DFT results

We ran DFT (LDA) on the (010) surface of ScCu₂AlO₄ [#12] (7.6 Å film) (remark: doubtful: it includes the strain energy of another functional's geometry) and found that its surface formation energy is 1.2 J m-2.
We ran PET-OMat-S (machine-learned potential) on the (001) surface of CuZnS₄ [#14] (11.9 Å film) and found that its surface formation energy is 0.2 J m-2.
When the (100) surface of Ti₂Co₄AgAl [#65] (12.1 Å film) is calculated with DFT-PBEsol, the surface formation energy is 2.5 J m-2.
When the (010) surface of HfTi3N2 [Amm2] (7.0 Å film) is calculated with PET-MAD-S 1.6 (machine-learned potential), the surface formation energy is 2.3 J m-2.
We ran MACE-MPA-0 (machine-learned potential) on the (001) surface of B1 ScSb (14.7 Å film) and found that its surface formation energy is 0.5 J m-2.
When the (112̄0) surface of ordered In₀.₅Ga₀.₅As [#156] (10.3 Å film) is calculated with DFT (r2SCAN), the surface formation energy is 0.5 J m-2.
When the (100) surface of KCuS₂ [#63] (8.1 Å film) is calculated with PBEsol+D3(BJ) (remark: doubtful: it includes the strain energy of another functional's geometry), the surface formation energy is 0.4 J m-2.
When the (010) surface of GaAl₄P₄As [#8] (5.9 Å film) is calculated with DFT-PBE, the surface formation energy is 0.9 J m-2.
When the (100) surface of YNi2B2C [I4/mmm] (3.5 Å film) is calculated with DFT (r2SCAN), the surface formation energy is 2.3 J m-2.
We ran DFT-PBEsol on the (110) surface of zinc-blende CdSe [F-43m] (10.8 Å film) and found that its surface formation energy is 0.3 J m-2.
We ran DFT-PBEsol on the (110) surface of ordered NaBr₀.₅Cl₀.₅ [#123] (5.8 Å film) and found that its surface formation energy is 0.1 J m-2.
We ran MACE-MPA-0 (machine-learned potential) on the (112̄0) surface of ordered AlP₀.₅As₀.₅ [#166] (12.7 Å film) and found that its surface formation energy is 0.7 J m-2.
When the (101̄0) surface of ThRhAl [#189] (12.3 Å film) is calculated with SevenNet-0 (machine-learned potential), the surface formation energy is 1.1 J m-2.
When the (0001) surface of AgMg₃ [#194] (4.9 Å film) is calculated with SevenNet-l3i5 (machine-learned potential), the surface formation energy is 0.5 J m-2.
We ran DFT (r2SCAN) on the (010) surface of PtNiSi2 [Pmn21] (16.2 Å film) (remark: doubtful: it includes the strain energy of another functional's geometry) and found that its surface formation energy is 2.0 J m-2.
We ran DFT (LDA) on the (010) surface of monoclinic Ga2S3 [Cc] (6.4 Å film) (remark: doubtful: it includes the strain energy of another functional's geometry) and found that its surface formation energy is 0.5 J m-2.
We ran SevenNet-l3i5 (machine-learned potential) on the (11-20) surface of In3PAs2 [P3m1] (4.2 Å film) and found that its surface formation energy is 0.4 J m-2.
We ran CHGNet 0.3.0 (machine-learned potential) on the (101) surface of CuAu-type NiPt (8.7 Å film) and found that its surface formation energy is 1.2 J m-2.
We ran DFT-PBEsol on the (110) surface of rock-salt CdS (17.2 Å film) and found that its surface formation energy is 0.7 J m-2.
When the (112̄0) surface of ScInAlN₃ [#156] (6.2 Å film) is calculated with DFT-PBEsol, the surface formation energy is 2.1 J m-2.
When the (010) surface of TaNb₂P₃ [#9] (14.1 Å film) is calculated with WC (remark: doubtful: it includes the strain energy of another functional's geometry), the surface formation energy is 2.7 J m-2.
When the (110) surface of CrTaO₄ [#109] (4.6 Å film) is calculated with DFT-PBEsol, the surface formation energy is 1.3 J m-2.
When the (110) surface of ScVMnCo [#99] (8.3 Å film) is calculated with DFT-PBE (remark: doubtful: it includes the strain energy of another functional's geometry), the surface formation energy is 2.0 J m-2.
We ran SevenNet-0 (machine-learned potential) on the (101̄0) surface of 2H-GaAs (10.5 Å film) and found that its surface formation energy is 0.5 J m-2. As measured, GaAs (zinc-blende, F-43m) has a surface energy of 0.86 J/m² ((110) face).
We ran DFT-PBE on the (110) surface of cubic AlP (5.8 Å film) (remark: doubtful: it includes the strain energy of another functional's geometry) and found that its surface formation energy is 1.0 J m-2.
We ran DFT (LDA) on the (100) surface of TiVO₄ [#65] (6.4 Å film) and found that its surface formation energy is 0.6 J m-2.
We ran DFT-PBEsol on the (010) surface of FeB-type TiSi [#62] (7.2 Å film) and found that its surface formation energy is 2.2 J m-2.
When the (0001) surface of D024 HfPd₃ (11.6 Å film) is calculated with DFT (r2SCAN) (remark: doubtful: it includes the strain energy of another functional's geometry), the surface formation energy is 1.8 J m-2.
When the (001) surface of Sr [Im-3m] (16.3 Å film) is calculated with PET-OMat-S (machine-learned potential), the surface formation energy is 0.3 J m-2.
We ran PET-OMat-S (machine-learned potential) on the (010) surface of MoPt2-type VPt₂ (7.6 Å film) and found that its surface formation energy is 2.5 J m-2.
When the (010) surface of ordered InSb₀.₅As₀.₅ [#8] (13.4 Å film) is calculated with PET-MAD-S 1.6 (machine-learned potential), the surface formation energy is 0.5 J m-2.
When the (111) surface of cubic LuH₂ (11.6 Å film) is calculated with r²SCAN+D3(BJ) (remark: doubtful: it includes the strain energy of another functional's geometry), the surface formation energy is 1.1 J m-2.